Computed values

Crystal  Space group  Case  Method  Remark  Result
hexagonal tantalum nitride TaN  P-6m2  C hopping between interstitial positions, at the energy minimum C displaces one N atom and sits on its lattice site  DFT-r2SCAN  not checked against measurements; a lower path may have been missed  migration barrier for diffusion in three dimensions (without zero-point energy) 3.20 eV; migration barrier for diffusion in three dimensions (with zero-point energy) 3.12 eV
cubic Mo  Im-3m  S hopping between interstitial positions  PBEsol on rescaled r²SCAN geometries  not checked against measurements; the barrier differs much at the rougher settings that chose the path  migration barrier for diffusion in three dimensions (without zero-point energy) 0.25 eV; migration barrier for diffusion in three dimensions (with zero-point energy from r2SCAN) 0.23 eV
cubic ScAl intermetallic  Pm-3m  H hopping between interstitial positions  RPBE on rescaled r²SCAN geometries  not checked against measurements  migration barrier for diffusion in three dimensions (without zero-point energy) 0.21 eV; migration barrier for diffusion in three dimensions (with zero-point energy from r2SCAN) 0.24 eV
cubic Pt  Fm-3m  H hopping between interstitial positions  RPBE on rescaled r²SCAN geometries  the same calculation in r2SCAN missed its lab check on activation energies; run without spin, though r2SCAN would give the crystal moments  migration barrier for diffusion in three dimensions (without zero-point energy) 0.08 eV; migration barrier for diffusion in three dimensions (with zero-point energy from r2SCAN) 0.07 eV
cubic CoAl intermetallic  Pm-3m  C hopping between interstitial positions  PBEsol on rescaled r²SCAN geometries  not checked against measurements; run without spin, though r2SCAN would give the crystal moments  migration barrier for diffusion in three dimensions (without zero-point energy) 0.65 eV; migration barrier for diffusion in three dimensions (with zero-point energy from r2SCAN) 0.62 eV
tetragonal CuAl2 intermetallic  I4/mcm  N hopping between interstitial positions  RPBE on rescaled r²SCAN geometries  not checked against measurements  migration barrier for diffusion in three dimensions (without zero-point energy) 2.29 eV; migration barrier for diffusion in three dimensions (with zero-point energy from r2SCAN) 2.26 eV
cubic Al  Fm-3m  B hopping between interstitial positions  r²SCAN+rVV10 on rescaled r²SCAN geometries  the same calculation in r2SCAN missed its lab check on diffusivities  migration barrier for diffusion in three dimensions (without zero-point energy) 1.06 eV; migration barrier for diffusion in three dimensions (with zero-point energy from r2SCAN) 1.03 eV
cubic Ni3Al intermetallic  Pm-3m  Cl hopping between interstitial positions  RPBE on rescaled r²SCAN geometries  not checked against measurements; run without spin, though r2SCAN would give the crystal moments; the small cell strains the interstitial, raising its energy; the small cell strains the saddle, raising its energy  migration barrier for diffusion in three dimensions (without zero-point energy) 0.98 eV; migration barrier for diffusion in three dimensions (with zero-point energy from r2SCAN) 0.95 eV
cubic Ag  Fm-3m  H hopping between interstitial positions  DFT-r2SCAN  this method missed its lab check on activation energies  migration barrier for diffusion in three dimensions (without zero-point energy) 0.17 eV; migration barrier for diffusion in three dimensions (with zero-point energy) 0.23 eV
Mo3Al  Pm-3n  H migration by the interstitial mechanism  DFT-r2SCAN  not checked against measurements  migration barrier for diffusion in three dimensions (without zero-point energy) 0.33 eV; migration barrier for diffusion in three dimensions (with zero-point energy) 0.32 eV
tetragonal titanium aluminum nitride TiAlN2  I41/amd  H hopping between interstitial positions  RPBE on rescaled r²SCAN geometries  not checked against measurements  migration barrier for diffusion in three dimensions (without zero-point energy) 0.41 eV; migration barrier for diffusion in three dimensions (with zero-point energy from r2SCAN) 0.31 eV
cubic zirconium carbide ZrC  Fm-3m  H hopping between interstitial positions  r²SCAN+rVV10 on rescaled r²SCAN geometries  not checked against measurements  migration barrier for diffusion in three dimensions (without zero-point energy) 0.72 eV; migration barrier for diffusion in three dimensions (with zero-point energy from r2SCAN) 0.56 eV
V  Im-3m  H migration by the interstitial mechanism  PBEsol on rescaled r²SCAN geometries  the same calculation in r2SCAN missed its lab check on activation energies; run without spin, though r2SCAN would give the crystal moments  migration barrier for diffusion in three dimensions (without zero-point energy) 0.10 eV; migration barrier for diffusion in three dimensions (with zero-point energy from r2SCAN) 0.04 eV
tetragonal ruthenium oxide RuO2  P42/mnm  H hopping between interstitial positions  r²SCAN+rVV10 on rescaled r²SCAN geometries  not checked against measurements; run without spin, though r2SCAN would give the crystal moments  migration barrier for diffusion in three dimensions (without zero-point energy) 1.30 eV; migration barrier for diffusion in three dimensions (with zero-point energy from r2SCAN) 1.24 eV
cubic titanium nitride TiN  Fm-3m  H hopping between interstitial positions  DFT-r2SCAN  not checked against measurements  migration barrier for diffusion in three dimensions (without zero-point energy) 0.43 eV; migration barrier for diffusion in three dimensions (with zero-point energy) 0.37 eV
tetragonal TiAl intermetallic  P4/mmm  F hopping between interstitial positions  PBEsol on rescaled r²SCAN geometries  not checked against measurements; run without spin, though r2SCAN would give the crystal moments  migration barrier for diffusion in three dimensions (without zero-point energy) 0.65 eV; migration barrier for diffusion in three dimensions (with zero-point energy from r2SCAN) 0.64 eV
tetragonal TiAl3 intermetallic  I4/mmm  C hopping between interstitial positions  r²SCAN+rVV10 on rescaled r²SCAN geometries  not checked against measurements  migration barrier for diffusion in three dimensions (without zero-point energy) 2.33 eV; migration barrier for diffusion in three dimensions (with zero-point energy from r2SCAN) 2.30 eV
cubic Co  Fm-3m  F hopping between interstitial positions, ferromagnetic phase  RPBE  not checked against measurements  migration barrier for diffusion in three dimensions (without zero-point energy) 0.54 eV; migration barrier for diffusion in three dimensions (with zero-point energy) 0.51 eV
cubic W  Im-3m  H hopping between interstitial positions  r²SCAN+rVV10 on rescaled r²SCAN geometries  the same calculation in r2SCAN missed its lab check on activation energies  migration barrier for diffusion in three dimensions (without zero-point energy) 0.22 eV; migration barrier for diffusion in three dimensions (with zero-point energy from r2SCAN) 0.18 eV
tetragonal Ti2CN  I41/amd  H hopping between interstitial positions  r²SCAN+rVV10 on rescaled r²SCAN geometries  not checked against measurements  migration barrier for diffusion in three dimensions (without zero-point energy) 0.56 eV; migration barrier for diffusion in three dimensions (with zero-point energy from r2SCAN) 0.42 eV
orthorhombic titanium silicide TiSi2  Fddd  H hopping between interstitial positions  PBEsol on rescaled r²SCAN geometries  not checked against measurements  migration barrier for diffusion in three dimensions (without zero-point energy) 0.48 eV; migration barrier for diffusion in three dimensions (with zero-point energy from r2SCAN) 0.45 eV
cubic ruthenium silicide RuSi  Pm-3m  Cl hopping between interstitial positions  RPBE on rescaled r²SCAN geometries  not checked against measurements; the small cell strains the interstitial, raising its energy; the small cell strains the saddle, raising its energy  migration barrier for diffusion in three dimensions (without zero-point energy) 0.61 eV; migration barrier for diffusion in three dimensions (with zero-point energy from r2SCAN) 0.61 eV
WSi2  I4/mmm  B migration by the interstitial mechanism  DFT-r2SCAN  not checked against measurements  migration barrier for diffusion in three dimensions (without zero-point energy) 2.42 eV; migration barrier for diffusion in three dimensions (with zero-point energy) 2.40 eV
NbAl3  I4/mmm  F migration by the interstitial mechanism  PBEsol on rescaled r²SCAN geometries  not checked against measurements; a lower path may have been missed; the barrier differs much at the rougher settings that chose the path  migration barrier for diffusion in three dimensions (without zero-point energy) 1.01 eV; migration barrier for diffusion in three dimensions (with zero-point energy from r2SCAN) 1.00 eV
cubic Ni  Fm-3m  He hopping between interstitial positions, ferromagnetic phase  RPBE  not checked against measurements  migration barrier for diffusion in three dimensions (without zero-point energy) 0.12 eV; migration barrier for diffusion in three dimensions (with zero-point energy) 0.10 eV
Ti2N  P42/mnm  H migration by the interstitial mechanism  r²SCAN+rVV10 on rescaled r²SCAN geometries  not checked against measurements  migration barrier for diffusion in three dimensions (without zero-point energy) 0.92 eV; migration barrier for diffusion in three dimensions (with zero-point energy from r2SCAN) 0.94 eV
trigonal tantalum carbide Ta2C  P-3m1  H hopping between interstitial positions  DFT-r2SCAN  not checked against measurements  migration barrier for diffusion in three dimensions (without zero-point energy) 2.86 eV; migration barrier for diffusion in three dimensions (with zero-point energy) 2.87 eV
hexagonal Ti  P63/mmc  F hopping between interstitial positions  RPBE on rescaled r²SCAN geometries  not checked against measurements  migration barrier for diffusion in three dimensions (without zero-point energy) 1.21 eV; migration barrier for diffusion in three dimensions (with zero-point energy from r2SCAN) 1.20 eV
cubic hafnium nitride HfN  Fm-3m  F hopping between interstitial positions  r²SCAN+rVV10 on rescaled r²SCAN geometries  not checked against measurements  migration barrier for diffusion in three dimensions (without zero-point energy) 1.94 eV; migration barrier for diffusion in three dimensions (with zero-point energy from r2SCAN) 1.91 eV
cubic RuAl intermetallic  Pm-3m  H hopping between interstitial positions  RPBE on rescaled r²SCAN geometries  not checked against measurements  migration barrier for diffusion in three dimensions (without zero-point energy) 0.19 eV; migration barrier for diffusion in three dimensions (with zero-point energy from r2SCAN) 0.13 eV
cubic Cu  Fm-3m  Cl hopping between interstitial positions  r²SCAN+rVV10 on rescaled r²SCAN geometries  not checked against measurements; the small cell strains the interstitial, raising its energy; the small cell strains the saddle, raising its energy  migration barrier for diffusion in three dimensions (without zero-point energy) 0.34 eV; migration barrier for diffusion in three dimensions (with zero-point energy from r2SCAN) 0.33 eV
tetragonal Ru2Al3 intermetallic  I4/mmm  N hopping between interstitial positions  DFT-r2SCAN  not checked against measurements; reaching this path from the most stable site may cost more  migration barrier for diffusion in three dimensions (without zero-point energy) 2.58 eV; migration barrier for diffusion in three dimensions (with zero-point energy) 2.55 eV